DFT results

## Pr3Ni in Pnma
r²SCAN results
crystallographic density D$_{x}$: 6.75 g/cm3
energy relative to the most stable decomposition products: -4 meV/atom
DOS at the Fermi level: 0.93 per eV per atom

## orthorhombic sodium tantalum oxide in #62, nonmagnetic calculation
r²SCAN results
crystallographic density D$_{x}$: 7.15 g/cm3
crystal binding energy relative to isolated atoms: 6.41 eV/atom
experiment: NaTaO3 (perovskite type, Pnma): density = 7.119 g/cm³ (X-ray cell volume)

## SrEu$_{2}$Zn in #63
r2SCAN+rVV10 results
crystallographic density D$_{x}$: 5.22 g/cm3
energy relative to the most stable decomposition products: 52 meV/atom
crystal binding energy relative to isolated atoms: 2.21 eV/atom
DOS at the Fermi level: 0.93 per eV per atom

## Sr3Y(BO3)3 in R-3
r²SCAN results
crystallographic density D$_{x}$: 4.23 g/cm3
energy relative to the most stable decomposition products: 7 meV/atom
crystal binding energy relative to isolated atoms: 6.53 eV/atom

## SmNiSi$_{2}$ in #63
r²SCAN results
crystallographic density D$_{x}$: 6.59 g/cm3
energy relative to the most stable decomposition products: -32 meV/atom
DOS at the Fermi level: 0.38 per eV per atom

## skutterudite cobalt triarsenide
r²SCAN results
crystallographic density D$_{x}$: 6.83 g/cm3
energy relative to the most stable decomposition products: -77 meV/atom
crystal binding energy relative to isolated atoms: 3.62 eV/atom
experiment: density = 6.84 g/cm³ (cubic, 298 K)

## CaMn$_{4}$Si$_{2}$ in #136
r²SCAN results
crystallographic density D$_{x}$: 4.48 g/cm3
energy relative to the most stable decomposition products: 45 meV/atom
crystal binding energy relative to isolated atoms: 3.82 eV/atom
DOS at the Fermi level: 0.42 per eV per atom

## Nb$_{4}$FeSi in #124
r2SCAN+rVV10 results
crystallographic density D$_{x}$: 7.85 g/cm3
energy relative to the most stable decomposition products: 80 meV/atom
crystal binding energy relative to isolated atoms: 6.40 eV/atom
DOS at the Fermi level: 0.90 per eV per atom

## La$_{3}$Ge$_{2}$Si$_{2}$ in #12
r²SCAN results
crystallographic density D$_{x}$: 5.85 g/cm3
energy relative to the most stable decomposition products: -13 meV/atom
crystal binding energy relative to isolated atoms: 4.99 eV/atom
DOS at the Fermi level: 0.35 per eV per atom

## Bi$_{3}$Se$_{2}$ in #166
r2SCAN+rVV10 results
crystallographic density D$_{x}$: 8.69 g/cm3
energy relative to the most stable decomposition products: 76 meV/atom
crystal binding energy relative to isolated atoms: 2.83 eV/atom
DOS at the Fermi level: 0.53 per eV per atom

## BiScS3 in R3c
r²SCAN results
crystallographic density D$_{x}$: 4.84 g/cm3
energy relative to the most stable decomposition products: 38 meV/atom
crystal binding energy relative to isolated atoms: 4.31 eV/atom

## Hf3Ga2Sb in Pbcm
r²SCAN results
crystallographic density D$_{x}$: 11.58 g/cm3
energy relative to the most stable decomposition products: -8 meV/atom
crystal binding energy relative to isolated atoms: 5.21 eV/atom
DOS at the Fermi level: 0.46 per eV per atom

## Ag$_{16}$Zn$_{8}$TiSi$_{7}$O$_{32}$ in #1
r2SCANh results
crystallographic density D$_{x}$: 5.97 g/cm3
energy relative to the most stable decomposition products: 11 meV/atom

## CaTi7Co16Ge8 in Fm-3m
r²SCAN results
crystallographic density D$_{x}$: 7.92 g/cm3
energy relative to the most stable decomposition products: 64 meV/atom
crystal binding energy relative to isolated atoms: 4.85 eV/atom
DOS at the Fermi level: 0.22 per eV per atom

## ZrSnO$_{4}$ in #65
r²SCAN results
crystallographic density D$_{x}$: 6.05 g/cm3
energy relative to the most stable decomposition products: 41 meV/atom
crystal binding energy relative to isolated atoms: 6.12 eV/atom

## Er$_{3}$Pd$_{2}$CuIn$_{3}$ in #189
r²SCAN results
crystallographic density D$_{x}$: 9.98 g/cm3
energy relative to the most stable decomposition products: -22 meV/atom
DOS at the Fermi level: 0.57 per eV per atom

## ErMoC$_{2}$ in #62
r²SCAN results
crystallographic density D$_{x}$: 9.39 g/cm3
energy relative to the most stable decomposition products: 21 meV/atom
DOS at the Fermi level: 0.35 per eV per atom

## Tb$_{2}$NiGa in #38
r²SCAN results
crystallographic density D$_{x}$: 8.44 g/cm3
energy relative to the most stable decomposition products: 57 meV/atom
DOS at the Fermi level: 0.70 per eV per atom

## Ti$_{4}$MnBi$_{2}$ in #140
r²SCAN results
crystallographic density D$_{x}$: 7.87 g/cm3
energy relative to the most stable decomposition products: -75 meV/atom
crystal binding energy relative to isolated atoms: 4.09 eV/atom
DOS at the Fermi level: 0.38 per eV per atom

## B27 iron monoboride
r²SCAN results
crystallographic density D$_{x}$: 6.81 g/cm3
energy relative to the most stable decomposition products: 20 meV/atom
DOS at the Fermi level: 0.42 per eV per atom
experiment: density = 6.7 g/cm³ (orthorhombic)

## Be$_{15}$FeS$_{16}$ in #217
r²SCAN results
crystallographic density D$_{x}$: 2.47 g/cm3
energy relative to the most stable decomposition products: 19 meV/atom
crystal binding energy relative to isolated atoms: 4.56 eV/atom

## BaWTeO$_{5}$F$_{2}$ in #14
r2SCAN+rVV10 results
crystallographic density D$_{x}$: 6.36 g/cm3
energy relative to the most stable decomposition products: -11 meV/atom
crystal binding energy relative to isolated atoms: 5.48 eV/atom

## YUTe$_{6}$ in #38
r2SCAN+rVV10 results
crystallographic density D$_{x}$: 7.47 g/cm3
energy relative to the most stable decomposition products: -4 meV/atom
crystal binding energy relative to isolated atoms: 4.12 eV/atom
DOS at the Fermi level: 0.36 per eV per atom

## CaCo2P2 in I4/mmm
r²SCAN results
crystallographic density D$_{x}$: 5.20 g/cm3
energy relative to the most stable decomposition products: -42 meV/atom
crystal binding energy relative to isolated atoms: 4.52 eV/atom
DOS at the Fermi level: 0.44 per eV per atom